Simulation summary

crystal & space group & theory & result \\
\hline
rhombohedral PbMg(CO$_{3}$)$_{2}$ & #148 & r²SCAN & mean Bader atomic volume of lead 21.0 Å3; mean Bader atomic volume of magnesium 4.6 Å3; mean Bader atomic volume of carbon 3.1 Å3; mean Bader atomic volume of oxygen 14.1 Å3 \\
cubic Sc$_{2}$RuZn & #225 & r²SCAN & mean Bader atomic volume of scandium 10.9 Å3; mean Bader atomic volume of ruthenium 27.3 Å3; mean Bader atomic volume of zinc 19.7 Å3 \\
orthorhombic Ni$_{5}$Al$_{6}$ & #71 & r²SCAN & mean Bader atomic volume of nickel 19.5 Å3; mean Bader atomic volume of aluminum 6.7 Å3 \\
NaBa3BiO6 & R-3c & r²SCAN & mean Bader atomic volume of sodium 8.7 Å3; mean Bader atomic volume of barium 24.3 Å3; mean Bader atomic volume of bismuth 12.4 Å3; mean Bader atomic volume of oxygen 16.0 Å3 \\
MoNi14Cu & P4/mmm & r²SCAN & mean Bader atomic volume of molybdenum 12.7 Å3; mean Bader atomic volume of nickel 10.7 Å3; mean Bader atomic volume of copper 10.5 Å3 \\
triclinic Mn$_{12}$O$_{7}$F$_{17}$ & #1 & r²SCAN+U & mean Bader atomic volume of manganese 8.9 Å3; mean Bader atomic volume of oxygen 13.7 Å3; mean Bader atomic volume of fluorine 12.9 Å3 \\
Y3NiPt2 & P21/m & r²SCAN & mean Bader atomic volume of yttrium 15.7 Å3; mean Bader atomic volume of nickel 22.6 Å3; mean Bader atomic volume of platinum 29.6 Å3 \\
RbK₅Br₆ & C2/m, no. 12 & r²SCAN+rVV10 & mean Bader atomic volume of rubidium 28.6 Å3; mean Bader atomic volume of potassium 22.1 Å3; mean Bader atomic volume of bromine 48.3 Å3 \\
Ra2CaOsO6 & Fm-3m & r²SCAN & mean Bader atomic volume of radium 25.4 Å3; mean Bader atomic volume of calcium 11.0 Å3; mean Bader atomic volume of osmium 9.8 Å3; mean Bader atomic volume of oxygen 13.3 Å3 \\
orthorhombic SnP$_{2}$ & #65 & r²SCAN & mean Bader atomic volume of tin 26.1 Å3; mean Bader atomic volume of phosphorus 22.3 Å3 \\
tetragonal SrSc$_{4}$In$_{5}$ & #123 & r²SCAN & mean Bader atomic volume of strontium 20.9 Å3; mean Bader atomic volume of scandium 13.7 Å3; mean Bader atomic volume of indium 33.4 Å3 \\
SrSc2(SeO3)4 & P-1 & r²SCAN & mean Bader atomic volume of strontium 18.6 Å3; mean Bader atomic volume of scandium 8.4 Å3; mean Bader atomic volume of selenium 15.5 Å3; mean Bader atomic volume of oxygen 15.9 Å3 \\